DFT results

DFT (r2SCAN) predicts that La3Ni2IrZn3 (#189) has a states at the Fermi level per eV per atom of its element (La 5d) of 0.82, a states at the Fermi level per eV per atom of its element (La 4f) of 0.11, a states at the Fermi level per eV per atom of its element (Ni 3d) of 0.28, a states at the Fermi level per eV per atom of its element (Ir 5d) of 0.40 and a states at the Fermi level per eV per atom of its element (Zn 3d) of 0.009. DFT (r2SCAN) predicts that Ba2CuZn2 (#12) has a states at the Fermi level per eV per atom of its element (Ba 5d) of 1.02, a states at the Fermi level per eV per atom of its element (Cu 3d) of 0.058 and a states at the Fermi level per eV per atom of its element (Zn 3d) of 0.005. DFT (r2SCAN) gives Ag6Ga5 (C2/m) a states at the Fermi level per eV per atom of its element (Ag 4d) of 0.056, a states at the Fermi level per eV per atom of its element (Ga 4s) of 0.12 and a states at the Fermi level per eV per atom of its element (Ga 4p) of 0.33. DFT (r2SCAN) predicts that Ag4Te3S8 (R-3m) has a states at the Fermi level per eV per atom of its element (Ag 4d) of 0.12, a states at the Fermi level per eV per atom of its element (Te 5s) of 0.001, a states at the Fermi level per eV per atom of its element (Te 5p) of 0.081 and a states at the Fermi level per eV per atom of its element (S 3p) of 0.15. DFT (r2SCAN) predicts that ordered Ga0.3Al0.7 (#12) has a states at the Fermi level per eV per atom of its element (Ga 4s) of 0.12, a states at the Fermi level per eV per atom of its element (Ga 4p) of 0.23 and a states at the Fermi level per eV per atom of its element (Al 3p) of 0.22. r²SCAN+rVV10 predicts that Ba2InBiSb (#11) has a states at the Fermi level per eV per atom of its element (Sb 5p) of 0.057. DFT (r2SCAN) gives Y6AsO12 (#148) a states at the Fermi level per eV per atom of its element (Y 4d) of 0.043, a states at the Fermi level per eV per atom of its element (As 4s) of 0.001, a states at the Fermi level per eV per atom of its element (As 4p) of 0.002 and a states at the Fermi level per eV per atom of its element (O 2p) of 0.68. r²SCAN+rVV10 gives BaPtBiAs (#63) a states at the Fermi level per eV per atom of its element (Ba 5d) of 0.22, a states at the Fermi level per eV per atom of its element (Pt 5d) of 0.32, a states at the Fermi level per eV per atom of its element (Bi 6s) of 0.039, a states at the Fermi level per eV per atom of its element (Bi 6p) of 0.39, a states at the Fermi level per eV per atom of its element (As 4s) of 0.040 and a states at the Fermi level per eV per atom of its element (As 4p) of 0.38. DFT (r2SCAN) gives DyCoGa (#62) a states at the Fermi level per eV per atom of its element (Dy 5d) of 0.62, a states at the Fermi level per eV per atom of its element (Co 3d) of 0.69, a states at the Fermi level per eV per atom of its element (Ga 4s) of 0.025 and a states at the Fermi level per eV per atom of its element (Ga 4p) of 0.36. DFT (r2SCAN) gives SrPdZn2Ga (#44) a states at the Fermi level per eV per atom of its element (Sr 4d) of 0.43, a states at the Fermi level per eV per atom of its element (Pd 4d) of 0.21, a states at the Fermi level per eV per atom of its element (Zn 3d) of 0.009, a states at the Fermi level per eV per atom of its element (Ga 4s) of 0.056 and a states at the Fermi level per eV per atom of its element (Ga 4p) of 0.60. DFT (r2SCAN) predicts that Y2HfPt4Ga3 (#115) has a states at the Fermi level per eV per atom of its element (Y 4d) of 0.97, a states at the Fermi level per eV per atom of its element (Hf 5d) of 0.99, a states at the Fermi level per eV per atom of its element (Pt 5d) of 0.24, a states at the Fermi level per eV per atom of its element (Ga 4s) of 0.045 and a states at the Fermi level per eV per atom of its element (Ga 4p) of 0.47. DFT (r2SCAN) predicts that Ca3Mg4Pd4 (#71) has a states at the Fermi level per eV per atom of its element (Ca 3d) of 0.32 and a states at the Fermi level per eV per atom of its element (Pd 4d) of 0.096. DFT (r2SCAN) gives Sc3Zr5 (#25) a states at the Fermi level per eV per atom of its element (Sc 3d) of 0.74 and a states at the Fermi level per eV per atom of its element (Zr 4d) of 0.69. DFT (r2SCAN) predicts that K3Pt2O6 (R-3) has a states at the Fermi level per eV per atom of its element (Pt 5d) of 0.44 and a states at the Fermi level per eV per atom of its element (O 2p) of 0.23. DFT (r2SCAN) gives K2MgNpO6 (#225) a states at the Fermi level per eV per atom of its element (Np 6d) of 0.003, a states at the Fermi level per eV per atom of its element (Np 5f) of 0.54 and a states at the Fermi level per eV per atom of its element (O 2p) of 1.39. DFT (r2SCAN) gives Rh2As (Fm-3m) a states at the Fermi level per eV per atom of its element (Rh 4d) of 0.39, a states at the Fermi level per eV per atom of its element (As 4s) of 0.033 and a states at the Fermi level per eV per atom of its element (As 4p) of 0.13.